When WMo3S2Te6 in Pm is calculated with rev-vdW-DF2, the calculated band gap is 0.6 eV.

When Se substituting for P in MgCuP in Pnma (25% Se) is calculated with DFT (LDA), the calculated gap between filled and empty levels is 0.000 eV.

When a film with its surfaces parallel to the (111) planes of Zr (~10 Å thick, outermost Zr replaced by Ta) is calculated with PW91, the work function is 4.7 eV.

When the (10-10) wurtzite GeC surface in P63mc (14.1 Å layer with hydrogen surface passivation) is calculated with DFT-PBE, the ionization potential is 4.3 eV.

When a (010) slab of Cu-Al compound CuAl3 in C2/m (8.3 Å slab) is calculated with PW91 (remark: doubtful: it includes the strain energy of another functional's geometry), the surface energy is 0.9 J/m².

When the silver gold telluride AgAuTe in Cmcm is calculated with PET-OMat-S (machine-learned potential) (remark: doubtful: it relaxed to a cell whose proportions differ from the given one's by over 8%), the formation energy is 0.0 eV per atom.

When the (100) Si3GeSn2 surface in Imm2 (8.2 Å layer with hydrogen surface passivation) is calculated with DFT-r2SCAN, the electron affinity is 3.5 eV.

We ran DFT-PBEsol on Ta2WCN2 in Amm2 and found that its lowest optical phonon at the zone centre (negative if imaginary) is 184.8 cm⁻¹.

We ran DFT-PBE on the neutral O vacancy (next to 6 Sr) in strontium calcium oxide Sr2CaO3 in P-3m1 (-2.4% biaxial strain in the (0001) plane (cubic {111}), 24-atom supercell) and found that its calculated widest gap near the Fermi level is 2.494 eV and its calculated gap between filled and empty levels is 0.244 eV.

We ran DFT (LDA) on Ta at the Hf position in hafnium tungsten titanium oxide Hf2WTiO8 in Cmmm (1 in every 4 substituted) (remark: doubtful: the cells may differ in a second way, such as a distortion that only some of them made, so their differences needn't come from the stated change) and found that its mean distance from the doped site to its 6 nearest neighbours is 1.983 Å.

As measured, bulk MgSe (zincblende, F-43m) has a band gap of 4.0 eV. We ran rVV10 on the (11-20) B4 MgSe surface (10.5 Å slab) and found that its calculated smallest direct gap is 2.679 eV.

We ran DFT-r2SCAN on a (11-20) slab of strontium aluminum silicide SrAl2Si2 in P-3m1 (8.4 Å slab) and found that its ionization potential is 3.8 eV.

We ran DFT-r2SCAN on the (100) surface of WIrO4 in Cmmm (13.1 Å film) and found that its density of states within about 0.2 eV of the Fermi level is 0.440 states/eV per atom.

We ran mBJ on W at the Nb position in yttrium niobium oxide YNbO4 in P2/c (1 in every 4 substituted) and found that its net spin moment of the cell is 1 μB and its largest spin moment on one atom is 0.805 μB.

When a (100) slab of tantalum nickel silicide TaNiSi2 in Pmn21 (6.1 Å slab) is calculated with DFT-PBE, the mean distance to the nearest neighbour is 2.391 Å, the distance between the film's outermost nuclei is 4.348 Å and the shortest distance between two atoms is 2.241 Å.

When the (010) monoclinic Ga2S3 surface in Cc (12.6 Å slab) is calculated with DFT (LDA), the electron affinity is 4.7 eV.